Au2Ag8Zn in C2/m, (110) surface, 7.8 Å film
functional: r2SCAN+SOC
remark: doubtful: it includes the strain energy of another functional's geometry
surface formation energy: 1.11 J/m2

tritin tetroxide (Sn3O4) in Pbam, no. 55
functional: r2SCAN
absorption edge at α = 10 μm⁻¹: 2.617 eV
optical reflectance for 589 nm light: 20.31 %
index of refraction at 589 nm: 2.640
optical constant k at λ = 589 nm: 0.038
index of refraction at 193 nm: 1.855
optical constant k at λ = 193 nm: 1.160

IrIn2O6 (iridium indium oxide) in P4_2/mnm, no. 136, (001) surface, 19.7 Å film
functional: r2SCAN+D3(BJ)
computed bandgap energy: 0.00 eV

Ba5Pt2In intermetallic in Fmmm, no. 69, In-site Zn (Zn_In), 1 in 4
functional: PBEsol
substitutional energy: 0.83 eV

Fe2Ir5Ni2 intermetallic in C2/m, no. 12, (100) surface, 10.5 Å film
functional: r2SCAN
remark: not the ground state
D(E) averaged from about 0.2 eV below to about 0.2 eV above EF: 0.975 states/eV per atom
DOS spin polarization near EF: -9.54 %
maximum local spin moment: 3.351 Bohr magnetons

WPd2Ag intermetallic in P4/mmm, no. 123, (110) surface, 7.9 Å film
functional: r2SCAN
work function Φ: 4.47 eV

Ca4Mg intermetallic in I4/m, no. 87, (100) surface, 9.6 Å film
functional: r2SCAN
surface formation energy: 0.62 J/m2

Ta3VS10 in Pm
functional: HSE06+D3
mean separation ⟨d⟩ between tantalum and its 5 closest neighbors: 2.374 angstrom

GaAl2Sb3 (gallium aluminum antimonide) in Cc, no. 9
functional: HSE06
formation enthalpy: -0.27 eV atom⁻¹

Mg2Y2Cu intermetallic in Ibam, no. 72
functional: r2SCAN
average volume per atom: 24.2 Å^3/atom

Au6AgSn intermetallic in P-6m2, no. 187, neutral H interstitial (H_i), 24-atom cell
functional: PBEsol
D(E) averaged from about 0.4 eV below to about 0.4 eV above EF: 0.288 states/eV per atom

ordered CdS0.2Te0.6Se0.2 in Cm, no. 8
functional: r2SCAN
computed bandgap energy: 0.00 eV